Computed values

zinc blende SiGe, vacancy–B defect pair (Va(Ge)–B(Si)), alloy with ordered site occupancy, spin-only moment 0 μ_B at charge state -1, 1 μ_B at charge state -2 by r²SCAN (remark: the same atoms are lower as another defect; the spin is unsure; the pair isn't bound at some charges; one charge would lose its carrier to a band) => ΔQ in the one-dimensional configuration coordinate diagram (-1/-2) 4.75 amu^½ Å, largest single-atom relaxation between charge states -1 and -2 0.44 Å
Si-Si bond scission by OH⁻(aq) across the SiF-Si dimer of the H-passivated Si9 cage cut from Si(100) to model silicon, 3 additional explicit H₂O, etchant at 1 mol L⁻¹, associative reaction path by r2SCAN-D4/SMD//B3LYP-D4 (remark: this method missed its lab check) => ΔG of the reactant complex vs. separated reactants (25 °C) 30.7 kJ/mol, first transition-state free energy with respect to infinitely separated reactants (silicon–oxygen bond formation and hydrogen transfer, 25 °C) 32.8 kJ/mol, Gibbs free energy at 25 °C of adduct intermediate Int1 referenced to the infinitely separated reactants -27.0 kJ/mol, relative Gibbs energy of TS2 (Si-Si cleavage, 25 °C, separated reactants = 0) -13.4 kJ/mol, ΔG of the second intermediate vs. separated reactants (bond broken, new group bound to the center, 25 °C) -32.0 kJ/mol, Gibbs free energy of TS3 (H transfer) relative to the separated reactants at 25 °C -31.3 kJ/mol
Zr5Sb3As (P63/mcm), r2SCAN structure by LAK + Boltzmann transport with a constant mean free path (remark: the same calculation in r2SCAN missed its lab check) => apparent carrier density 1/(e·abs(⟨RH⟩)) at 295 K 2.25 ×10²² cm⁻³, Hall mobility per nanometre of carrier mean free path (T = 295 K) 1.54 cm²/Vs
Al-terminated θ-CuAl2(110) / one sheet of h-BN / Al-terminated θ-CuAl2(110) junction, listed from the bottom up, matched at 1:4:1 surface cells, strained by up to 2.2%, each crystal's close-packed rows turned from the last one's by 28° then 28°, taking the sheet's zigzag rows by r2SCAN+rVV10 (remark: an idealized interface) => net charge per unit area of the bottom CuAl₂ from Bader analysis 0.2 e/nm², net Bader charge per area of the h-BN -0.3 e/nm², net Bader charge per area of the upper CuAl₂ 0.2 e/nm²
Ba-doped tetragonal (P42/nmc) Hf₀.₅Zr₀.₅O₂ with Ba on 6.25% of cation sites and compensating vacancies on 3.12% of O sites, epitaxial constraint: polar phase (111), biaxial strain +2%, orientation of lowest energy for this phase, 1 SQS, Hf₁₅Zr₁₅Ba₂O₆₂ by r2SCAN+rVV10 (remark: the tetragonal cell is distorted, and is tetragonal only on average) => effective coordination number around O 3.2, average length of bonds to O 2.149 Å
interstitial H in amorphous In-Ga oxide (In:Ga = 3:1), 180-atom sample no. 5 by HSE06 (relaxed in HSE06) + transition-state theory with r2SCAN prefactors (remark: a learned potential made the glass; the activation energy is too high, to judge by measurements; the highest saddle's energy is only estimated) => log₁₀(D / cm² s⁻¹) in charge state +1 at 100 °C -22.2, log₁₀(D / cm² s⁻¹) in charge state +1 at 200 °C -17.8, log₁₀(D / cm² s⁻¹) in charge state +1 at 300 °C -14.9, log₁₀(D / cm² s⁻¹) in charge state +1 at 400 °C -12.8
melt-quenched amorphous InGaZnO₄ (quench rate 3 K/ps), O atom (bonded to 1 Ga and 2 Zn; to 1 In, 1 Ga and 2 Zn without the defect; 3.84 Å from the defect) at interstitial H (charge -1; as a hydroxyl; nearest metals Ga at 2.3 Å, Ga at 2.5 Å, In at 2.7 Å, In at 2.9 Å and Ga at 2.9 Å) by HSE06 on r2SCAN geometries (remark: such values missed their lab check; a learned potential made the glass; it may ionize in a larger cell; metals trap two of the electrons, and in HSE06 such forms are almost never as stable as charge +1; includes a lasting rearrangement of the glass) => ¹⁷O quadrupole coupling constant (C_Q) 5.53 MHz
reaction CH₃N(CH₂)CH₃* + O* → CH₃N(CH)CH₃* + OH* on the Ru(0001) surface by rev-vdW-DF2 (remark: this method missed its lab check) => transition-state energy relative to the separately adsorbed reactants 1.46 eV
YPt2In (P63/mmc), r2SCAN structure by LAK => Fermi velocity averaged over the Fermi surface 6.31 ×10⁵ m/s
H₃PO₄-induced Sn–O bond scission in Sn(OH)₃-OSi(OH)₃ (a cluster representing tin silicate) in water, 3 additional explicit H₂O, etchant at 1 mol L⁻¹, path starting with binding of the new group at the metal center by ωB97M-V/SMD//B3LYP-D4 (remark: this method missed its lab check; includes the metal's uptake of water; the metal may hold too few waters; forms with a further bridge, which can be much lower, were left out) => reactant complex (RC) electronic energy relative to infinitely separated reactants -110.2 kJ/mol, relative electronic energy of TS1 (Sn–O bond forming, separated reactants = 0) -89.6 kJ/mol, electronic energy change from the separated reactants to the first intermediate (metal bearing a new group other than water, bond still intact) -160.4 kJ/mol, second-step (2 H transfers) transition-state electronic energy relative to the reactants at infinite separation -118.1 kJ/mol, ΔE_elec (separated reactants → Int2, bond intact, new metal-bound group other than H2O) -125.9 kJ/mol, electronic energy of the product complex relative to the isolated reactants -135.1 kJ/mol
zinc monoselenide (F4̄3m), Be on Zn's site at the intrinsic stacking fault on (111), charge state 0 by r²SCAN (remark: not checked against measurements) => segregation energy at the site closest to the fault plane (negative = bound) 0.016 eV, minimum segregation energy among sites near the fault, negative if attractive 0.000 eV, Δγ per 1% of sites (dilute random solution estimate) 0.1 mJ/m²
CuCl₂(s) (C2/m), etch reaction CuCl2(s) + 2 NMe3(g) → CuCl2(NMe3)2(g) by HSE06-D3(BJ)//r2SCAN+rVV10 (remark: only r2SCAN+rVV10 has a lab check's verdict) => overall reaction energy per atom removed -0.25 eV
cubic scandium sesquioxide (Ia3̄), Mg substituting for Sc (Mg(Sc)), q = -1, Sc site (6 × O, 2.12 Å) by r²SCAN (remark: such values missed their lab check) => average change in oxygen 1s binding energy from its perfect-crystal value for 6 atoms 2.1 Å from the defect center (initial-state approximation) -0.56 eV
gaseous Ir(EtCp), name: (ethylcyclopentadienyl)iridium by r2SCAN-D4//ωB97X-D3(BJ) (remark: not checked against measurements) => vertical ionization potential 6.43 eV, adiabatic ionisation potential (AIP) 6.38 eV, electron affinity (vertical) 1.06 eV, adiabatic electron affinity 1.16 eV, vertical detachment energy (VDE) of the anion 1.30 eV
polar orthorhombic (Pca21) HfO2 with In on 6.25% of the cation sites and compensating vacancies on 1.56% of the O sites, stress-free, one quasi-random Hf30In2O63 cell, uniform polarization reversal with oxygen crossing the cation planes, through Pbcm by r2SCAN+rVV10 => transition-state cell volume normalized per cation site 32.70 Å³, calculated E_gap (at the transition state) 3.89 eV
elementary step CoCl₂* + SiCl₃* → CoCl* + SiCl₄* on Co/Si-terminated CoSi(100) by harmonic transition-state theory on RPBE//rev-vdW-DF2 (remark: a lower minimum than the products' lies just after the saddle) => log10 kb (s⁻¹ per site, unit coverages) at 300 °C 12.1
SiH2(NEt2)2 adsorbed on α-cristobalite SiO2(101) with 2.4 OSiMe3 and 2.4 OH per nm², not dissociated, surface concentration 0.61E14 cm-2 by r2SCAN+rVV10 (remark: one of several forms of this termination) => net QTAIM charge of the adsorbate 0.01 e, vacuum level shift upon adsorption 0.01 eV
isolated neutral P–Pd diatomic system, most stable electronic state found within the spin-unrestricted approach by scalar-relativistic r2SCAN => excess of α over β electrons at an interatomic distance of 0.25 Å 1, excess of α over β electrons at an interatomic distance of 0.3 Å 3, excess of α over β electrons at an interatomic distance of 0.35 Å 1, excess of α over β electrons at an interatomic distance of 0.4 Å 1, excess of α over β electrons at an interatomic distance of 0.45 Å 1, excess of α over β electrons at an interatomic distance of 0.5 Å 1
LuAu₂ (I4/mmm), r2SCAN-relaxed structure by HSE06 => G/A (ballistic) across (001) 0.461 ×10¹⁵ S/m², G/A (ballistic) across (100) 0.438 ×10¹⁵ S/m², G/A (ballistic) across (110) 0.472 ×10¹⁵ S/m², G/A (ballistic) across (101) 0.460 ×10¹⁵ S/m², G/A (ballistic) across (111) 0.469 ×10¹⁵ S/m²
gaseous CrCp2, name: bis(cyclopentadienyl)chromium by ωB97M-V//ωB97X-D3(BJ) (remark: the singlet is spin-contaminated, so the true gap is probably about twice this) => singlet–triplet electronic energy gap (ES − ET) 0.36 eV
one Ru adatom on free-standing monolayer h-BN with a four-atom hole (one N and its three neighbours) whose 6 rim atoms each carry one H by r2SCAN+rVV10 (remark: not checked against measurements; assumes that the spin changes freely) => Eb for penetration through the sheet, from the landing site 0.85 eV
moly disilicide (I4/mmm), N interstitial (Nᵢ) by RPBE (remark: not checked against measurements) => ΔEf relative to the most stable N site (Mo-rich limit set by E_f = 0 for a native defect) 1.24 eV, ΔEf relative to the most stable N site (Si-rich limit set by E_f = 0 for a native defect) 2.24 eV, ΔEf relative to the most stable N site (midpoint chemical potentials) 0.00 eV
C (Fd-3m), interstitial Ti, neutral, 1e20 defects/cm³ by r2SCAN + T-matrix and Boltzmann transport (remark: this method missed its lab check) => phononic thermal conductivity kph at 200 K 979 W/(m K), phononic thermal conductivity kph at 400 K 376 W/(m K), phononic thermal conductivity kph at 600 K 309 W/(m K)
bare, unpassivated (1̄11) surface of the monoclinic polymorph of HfO₂, F atom (bonded to Mo; F-Mo 1.84 Å) of intact adsorbed MoF6, coverage 0.76 × 10¹⁴ cm⁻² by r2SCAN on r2SCAN+rVV10 geometries (remark: at best metastable, as a reacted form is lower) => ground-state Bader charge of F -0.52 e
the gas-phase dissociative ionization e⁻ + AuCl2 → AuCl⁺ + Cl + 2 e⁻ by PBE0-D3(BJ)//ωB97X-D3(BJ) (remark: not checked against measurements) => 0 K thermochemical threshold energy 12.92 eV
magnesium monoxide (Fm3̄m), recoiling O atom, 184-atom simulation box at 0 K, one trajectory at recoil energy 35.7 eV, 6 bonded Mg neighbours, knock-on along [-0.38 0.53 1] at 33° to the direction towards one of them, Mg atom 1.8 Å forward along the recoil axis and 1.1 Å off it by r2SCAN molecular dynamics => potential energy relative to the perfect crystal at 28.38 fs 21.76 eV, potential energy relative to the perfect crystal at 42.57 fs 25.24 eV, potential energy relative to the perfect crystal at 62.66 fs 27.39 eV, potential energy relative to the perfect crystal at 93.98 fs 20.77 eV, potential energy relative to the perfect crystal at 140.87 fs 20.14 eV, potential energy relative to the perfect crystal at 209.51 fs 18.30 eV
dimerized Ge(100) (2×1) with a monolayer of H, one on each dimer atom, surface Ge atom (bonded to 3 Ge, and to Si of the adsorbate; 0.1 Å above the adsorbate-free surface's top heavy atom) beside the adsorbed product of the step Ge-H* + SiMe3(NMe2) → Ge-SiMe3* + HNMe2, coverage 0.78 × 10¹⁴ cm⁻² by r2SCAN ΔSCF on r2SCAN+rVV10 geometries (remark: its lab check passed, but had no case like this; a 3p hole stands in for the 3d one; the product may have lower forms) => Ge 3d5/2 binding energy (referenced to the vacuum level of the adsorbate-free surface, calibrated to one measured line) 33.50 eV, XPS chemical shift of Ge 3d5/2 from the substrate component -0.15 eV, Ge 3d5/2 CLS in the initial-state approximation, relative to the substrate peak -0.23 eV, final-state term of ΔEB(Ge 3d5/2) relative to the substrate peak 0.08 eV
NO adsorbed on Co(0001) by detailed balance with unit sticking on rev-vdW-DF2 (remark: this method missed its lab check on binding energies) => log10(k_des/s⁻¹) at 200 °C -11.2, log10(k_des/s⁻¹) at 300 °C -6.4, log10(k_des/s⁻¹) at 400 °C -3.0
indium-vacancy–hydrogen complex near the interface of an amorphous HfO₂ film on amorphous In₂O₃, 3.0 Å deep in a-In₂O₃, measured from interface 1 by HISS (remark: one site in one model; includes a wider rearrangement of the stack; not checked against measurements) => E_bind of H (isolated-atom reference, positive = stable against loss of the atom), same charge +1 with and without the atom 4.05 eV, E_bind of H (isolated-atom reference, positive = stable against loss of the atom), same charge 0 with and without the atom 4.95 eV, E_bind of H (isolated-atom reference, positive = stable against loss of the atom), same charge -1 with and without the atom 5.44 eV, E_bind of H (isolated-atom reference, positive = stable against loss of the atom), same charge -2 with and without the atom 6.94 eV, E_bind of H (isolated-atom reference, positive = stable against loss of the atom), EF at the amorphous In₂O₃ VBM 6.58 eV, E_bind of H (isolated-atom reference, positive = stable against loss of the atom), EF at mid-gap of amorphous In₂O₃ 4.70 eV
loss of H⁻ from gaseous SnHCl₂⁻ to give SnCl₂ by ωB97M-V//ωB97X-D3(BJ) (remark: not checked against measurements) => energy of dissociation at 0 K 3.53 eV
Cl at the coincidence interface of Cu(001) with TiN(001), one solute atom per 0.83 nm², matched at 13:9 surface cells, rotated by 33.7°, TiN strained by 1.5% and 1.5% by RPBE (remark: the same calculation in r2SCAN missed its lab check; an idealized interface, with no sites tried inside the TiN; a lower, rearranged form on a fracture surface isn't counted; a lower, rearranged form isn't counted) => Rice-Wang change in work of separation per solute atom, solute on the TiN fracture surface (negative if embrittling) -2.27 eV
CH on Ir(111) in the presence of 5.8 nm⁻² of preadsorbed CH, periodic surface cell of 1.03 square nanometres by rev-vdW-DF2 (remark: this method missed its lab check on clean surfaces) => formation energy referenced to gas-phase CH₄ and H₂ 0.82 eV, coverage-induced change in adsorption energy from the clean surface (positive if weaker) 0.41 eV